r2SCAN+rVV10 run on Mg5Hf3 [P-6m2], (0001) surface finished: surface energy = 0.8 J/m²
DFT (r2SCAN) run on LaSi2P6 [Cmc21], (010) surface finished: surface energy = 0.8 J/m²
r2SCAN+rVV10 run on BiCuOS (bismuth copper oxysulfide) [P4/nmm], (102) surface finished: surface energy = 0.7 J/m²
DFT (PBEsol) run on YSn2 [Cmcm], (151) surface finished: surface energy = 1.0 J/m²
DFT (r2SCAN) run on W3GaAl3Ge2 [C2], (13-1) surface finished: surface energy = 1.9 J/m²
DFT (r2SCAN) run on LaTiO2N (lanthanum titanium oxynitride) [I212121], (101) surface finished: surface energy = 1.5 J/m²
DFT (r2SCAN) run on Ta2Nb3B6 [Cmmm], (010) surface finished: surface energy = 3.7 J/m²
DFT (r2SCAN) run on hR24-tungsten triboride [R-3m], (10-14) surface finished: surface energy = 3.4 J/m²
DFT (r2SCAN) run on Cr5Si [P-3m1], (10-12) surface finished: surface energy = 2.2 J/m²
DFT (r2SCAN) run on La6Sn3N2 [I4/mmm], (001) surface finished: surface energy = 0.4 J/m²
r2SCAN+rVV10 run on Mg2TeSe [I-42d], (110) surface finished: surface energy = 0.5 J/m²
DFT (r2SCAN) run on Zr2TcAl [Fm-3m], (111) surface finished: surface energy = 1.9 J/m²
DFT (r2SCAN) run on SrLaGa4 [P6/mmm], (10-13) surface finished: surface energy = 1.0 J/m²
DFT (r2SCAN) run on Y3SnSe2 [C2/c], (10-1) surface finished: surface energy = 0.6 J/m²
r2SCAN+rVV10 run on Chevrel-phase Mo3Se4, (2-1-13) surface finished: surface energy = 0.6 J/m²
DFT (r2SCAN) run on MgCdPo2 [R3m], (10-14) surface finished: surface energy = 0.3 J/m²
r2SCAN+rVV10 run on TmNiSn [Pnma], (201) surface, no spin finished: surface energy = 1.6 J/m²
DFT (r2SCAN) run on CaAg2Bi2 [Cmcm], (131) surface (remark: perhaps lowered by a distortion) finished: surface energy = 0.5 J/m²
r2SCAN+rVV10 run on Sc4PS2 [Cmcm], (012) surface finished: surface energy = 1.2 J/m²
DFT (r2SCAN) run on Sr3Ag2Ga9 [Immm], (031) surface finished: surface energy = 0.8 J/m²
r2SCAN+rVV10 run on monoclinic NbTe2 [C2/m], (20-1) surface finished: surface energy = 0.2 J/m²
DFT (r2SCAN) run on Nb4GaB [P4/mcc], (310) surface finished: surface energy = 2.7 J/m²
DFT (r2SCAN) run on Rh5Ge3 [Pbam], (120) surface finished: surface energy = 1.6 J/m²
r2SCAN+rVV10 run on La12Sn5S28 [P1], (111) surface finished: surface energy = 0.7 J/m²